DFT results

GdMgIn(21-31) (P-62m) / r²SCAN+rVV10 / surface energy 1.2 J/m²